We ran PBEsol on monoclinic Hg2Cd2Se3S in #6 and found that its bulk elastic modulus is 54 GPa.

When tetragonal AlCuRu2 in #123 is calculated with r²SCAN, the theoretical E_gap is 0.00 eV.